First-principles data

When a substitutional tantalum impurity at the vanadium site in Rb2VCl5Br (I4mm) (site fraction 1/4) is calculated with AM05 (remark: doubtful: it includes the strain energy of another functional's geometry), the substitution energy is -1.55 eV.
When Ta3WMo8 (P1) is calculated with r2SCAN, the density of electronic states g(E) within roughly 0.4 eV on either side of the Fermi level is 0.461 states/eV per atom.
When a (100) surface slab of NiAu2In (film thickness ca. 8 Å, Miller indices {110} in the underlying tetragonal lattice, Al substitution at the outermost In positions) is calculated with PBEsol, the average nearest-neighbor distance is 2.610 angstrom, the thickness excluding van der Waals radii is 5.975 angstrom and the nearest-neighbour distance from a substitution site to the rest of the slab is 2.601 angstrom.
We ran r2SCAN on Ti3CoNi2 (Immm) and found that its length of lattice vector a is 3.064 angstrom, its b-axis lattice constant is 3.889 angstrom, its cell length c is 13.55 angstrom, its crystal density is 6.580 g cm⁻³, its average nearest-neighbor distance is 2.466 angstrom and its Co–neighbour distance averaged over the 11 closest atoms is 2.660 angstrom.
When a substitutional tantalum impurity at the vanadium site in Nb6VPd (I4/mmm) (site fraction 1/4) is calculated with HSE06, the substitution energy is -0.19 eV.
When YAu2Al2 (I4/mmm) is calculated with HSE06, the theoretical energy gap is 0.00 eV.
When a substitutional scandium impurity at the titanium site (site 1 of 2) in Ti2TaNbC4 (P4mm) (site fraction 1/8) is calculated with r2SCAN, the density of electronic states g(E) within roughly 0.4 eV on either side of the Fermi level is 0.251 states/eV per atom.
We ran HSE06 on Sr3CoC3P2N (Pm) and found that its nearest-neighbor distance averaged over N atoms is 1.213 angstrom and its nearest-neighbor distance averaged over P atoms is 1.682 angstrom.